When Al₂ScN₃ (Cc) is calculated with DFT-PBE, the reciprocal of the direction-averaged inverse hole effective mass is 0.785 m_0.
We ran PBE0@PBE on a neutral vacant O site (Va_O) (next to 1 Mg and 3 Zn) in ordered Mg₀.₅Zn₀.₅O (P3m1) (36 atoms/cell) and found that its calculated widest DOS gap near the Fermi level EF is 3.793 eV and its calculated highest occupied to lowest unoccupied eigenvalue gap is 3.793 eV. In experiments on Mg0.5Zn0.5O (alloy), the band gap is 4.5 eV (film).
We ran MACE-MPA-0 (machine-learned potential) on ordered Zn₀.₇₅Cd₀.₂₅Ge₀.₅Si₀.₅O₃ (P1) and found that its polycrystalline shear wave velocity is 4.201 km s⁻¹ and its θD^el is 659.4 K.
When Sn₂CdPb₃Te₃Se₃ (Amm2) is calculated with DFT-PBEsol (remark: doubtful: the cell and its end members may not have kept one structure), the ΔE_mix vs. Cmmm Pb₃CdSn₂Te₆ and Cmmm Pb₃CdSn₂Se₆ is 23.00 meV atom⁻¹.
We ran PET-OMat-S (machine-learned potential) on SnSi3 (Cmcm) and found that its average volume per atom is 24 Å3/atom.
When the (001) surface plane of V₂Cl (C222) (5.7 Å thick) is calculated with DFT-PBE, the workfunction is 4.6 eV.
We ran DFT-PBEsol on Ge at the Al position (Ge_Al) (8-fold site) in Al₂Co₂Ti (I4mm) (Ge doping level: 10%) and found that its DOS near EF (about ±0.4 eV) is 0.789 states/eV per atom.
We ran DFT-PBEsol on the (11-20) surface of Li3InGa (R3m) (4.6 Å film) and found that its calculated energy gap is 0.0 eV.
We ran DFT-r2SCAN on the (101̄0) surface plane of 4H-germanium (d_slab = 10.4 Å, hydrogen termination) and found that its calculated energy gap is 1.0 eV.
When Si6Sn3Ge2C (P3) is calculated with PW91 (remark: doubtful: so small a gap may close between the k-points), the calculated energy gap is 0.0 eV.
When the (112̄0) surface plane of ordered Ga₀.₅Al₀.₅P (P3m1) (9.6 Å thick) is calculated with SCAN, the electron affinity is 3.9 eV.
We ran DFT-PBEsol on a neutral vacant P site (Va_P) in CuAu-ordered In₀.₅Ga₀.₅P (P4̄m2) (32 atoms/cell) (remark: doubtful: the moment doesn't fit the electron count, so bands are partly filled on this k-mesh) and found that its net spin magnetization integrated over the cell is 0.723 Bohr magnetons and its largest atomic spin magnetic moment is 0.047 Bohr magnetons.
When the (110) surface of rock-salt ZrN (Fm-3m) (6.5 Å film) is calculated with DFT-PBE, the mean NN distance is 2.180 Å, the height difference between the highest and lowest nuclei in the film is 4.696 Å and the closest atom–atom distance is 2.163 Å.
We ran DFT-r2SCAN on the (110) surface plane of ordered Sn₀.₅Ge₀.₅Se (Cmc2₁) (12.5 Å thick) and found that its surface formation energy is 0.1 J/m².
When BiFeV (F4̄3m) is calculated with DFT-r2SCAN, the vL (polycrystal) is 4.402 km s⁻¹, the polycrystalline shear wave velocity is 1.830 km s⁻¹ and the θD^el is 239.5 K.
We ran DFT-PBE on B₈As₄Bi₃Sb (I4̄m2) and found that its calculated energy gap is 0.5 eV.
We ran LDA (VWN) on the (100) surface plane of ordered Ga₀.₅Al₀.₅ (Aem2) (13.7 Å thick) (remark: doubtful: it includes the strain energy of another functional's geometry) and found that its surface formation energy is 0.9 J/m².
We ran DFT-PBEsol on GeHfN₂O (Cm) (remark: doubtful) and found that its reciprocal of the direction-averaged inverse hole effective mass is 1.418 m_0.
We ran DFT (LDA) on ordered CdS₀.₅Se₀.₅ (R3m) (remark: doubtful: it includes the strain energy of another functional's geometry) and found that its heat of formation is -0.6 eV/atom.
We ran DFT-r2SCAN on Al₅GaN₆ (P31m) and found that its calculated widest DOS gap near the Fermi level EF is 4.225 eV and its calculated highest occupied to lowest unoccupied eigenvalue gap is 4.225 eV.
We ran DFT-PBEsol on the (112̄0) surface plane of V₂STe₂ (P6̄m2) (7.5 Å thick) and found that its mean NN distance is 2.410 Å, its height difference between the highest and lowest nuclei in the film is 5.833 Å and its closest atom–atom distance is 2.162 Å.
We ran SevenNet-0 (machine-learned potential) on Ge at the As position (Ge_As) in Mg₃Li₂As₂S (P4/mmm) (1-in-8 replacement) and found that its substitutional energy is 1.0 eV.
We ran RPBE on a slab model of the (100) surface of manganese aluminum germanide (MnAlGe) (≈8-Å-thick layer) and found that its workfunction is 4.3 eV.
When thortveitite-type indium germanate (C2/m) is calculated with DFT (LDA) (remark: doubtful: it includes the strain energy of another functional's geometry), the heat of formation is -1.8 eV/atom.